First-principles data

formula; symmetry; system; functional; remark; result
CrFeHgZn; P4mm; at 4 GPa; DFT-PBEsol; not the ground state; magnetic moment per atom 1.3 μ_B/atom
AgZr2; I4/mmm; -; WC; -; theoretical band gap 0.0 eV
IrPdSi2; Pmm2; -; DFT-PBE; -; V/N 14 Å³/atom
ordered Sn0.25Si0.75; R3m; (0001)-plane biaxial strain: +1.5%; DFT-PBEsol; -; V/N 24 Å³/atom
BiNbO4; Cmmm; -; DFT-PBE; -; electron effective mass 0.57 m₀
TaRuN; P4/nmm; -; AM05; -; density of states within about 0.2 eV of the Fermi energy 0.720 states/eV per atom
ordered InP0.6As0.4; I-4m2; +1% uniaxial strain parallel to [100]; DFT-PBE; -; "total energy per atom referenced to zero strain 0.618 meV per atom; uniaxial normal stress (compression negative) 0.734 GPa"
CuAu-I ordered Ga0.5In0.5As; -; (001)-plane biaxial strain: -1%; DFT (LDA); without LO-TO splitting; ω_max(Γ) 249 cm⁻¹
CoCuAl; I4mm; -; revPBE; -; V/N 12 Å³/atom
K3W4N12; Im-3m; at 8 GPa; PET-MAD-S 1.6 (machine-learned potential); -; V/N 13 Å³/atom
Fe2CoAu; P4/mmm; biaxially strained by -4.5% in the (110) plane, cell otherwise fixed; DFT-PBEsol; -; theoretical band gap 0.0 eV
SrCu3Cr4O12; Im-3; -; PBE+U; -; V/N 10 Å³/atom